{"compound": "MgZr2Si", "space_group": "No. 123", "method": "MS2", "ΔHf [eV atom⁻¹]": -0.25}
{"compound": "Hg3Ga3Sb2AsTe3", "space_group": "No. 8", "method": "r2SCAN+SOC", "remark": "doubtful: it includes the strain energy of another functional's geometry", "ΔHf [eV atom⁻¹]": -0.23}